r²SCAN+D3(BJ)-ATM gives KCd2InTeSe3 in Cm (remark: doubtful: the cell and its end members may not have kept one structure) a ΔH_mix relative to KCd₂InSe₄ (I4̄2m) and KCd₂InTe₄ (I4̄2m) of -3.349 meV/atom.
WC predicts that orthorhombic Sn₃PbS₃Se in Pmmm, no. 47 has a maximum zone-centre phonon frequency ω_max of the modelled cell of 222.5 cm⁻¹.